Computed values

SrAl2C2 (P-3m1) / PET-OMAD-S (machine-learned potential) / formation energy: -0.12 eV/atom
ordered CuGa<sub>0.5</sub>Al<sub>0.5</sub>Se<sub>2</sub> (I-42m) / r2SCAN+D4+SOC / formation energy: -0.64 eV/atom
chalcopyrite copper indium ditelluride / PET-MAD-S 1.6 (machine-learned potential) / formation energy: -0.37 eV/atom [lab value: formation enthalpy -107.1 kJ/mol]
IrCa<sub>2</sub>H<sub>5</sub> (I4mm) / LDA / formation energy: -0.88 eV/atom
AlAgCu<sub>2</sub>S<sub>4</sub> (I-42m) / PET-OMAD-S (machine-learned potential) / formation energy: -0.45 eV/atom
ordered In<sub>0.6</sub>Al<sub>0.4</sub>As (R3m) / HSE06 / formation energy: -0.44 eV/atom
Au<sub>6</sub>VTa (Cmmm) / LDA / formation energy: 0.02 eV/atom
Co<sub>4</sub>RhTa (F-43m) / PBEsol / formation energy: -0.19 eV/atom
Nb<sub>2</sub>TaSb<sub>3</sub> (I4<sub>1</sub>md) / revTPSS (remark: doubtful: it includes the strain energy of another functional's geometry) / formation energy: -0.18 eV/atom
PdZr<sub>2</sub>N (R-3m) / LDA / formation energy: -1.28 eV/atom
ordered CaZn<sub>0.5</sub>Cd<sub>1.5</sub>GaAl (C2) / LDA (remark: doubtful: it includes the strain energy of another functional's geometry) / formation energy: -0.30 eV/atom
ordered CaCu<sub>2</sub>Se<sub>0.5</sub>S<sub>1.5</sub> (Cm) / PBEsol / formation energy: -0.95 eV/atom
Rh<sub>3</sub>Zn (I4/mmm) / PBEsol / formation energy: -0.16 eV/atom
AlLaSe<sub>2</sub> (Pmn2<sub>1</sub>) / AM05 / formation energy: -1.32 eV/atom
CuPtCaSi<sub>2</sub> (I-4m2) / r2SCAN / formation energy: -0.71 eV/atom
ordered CaZnSe<sub>0.5</sub>Te<sub>1.5</sub> (Cm) / r2SCAN / formation energy: -1.16 eV/atom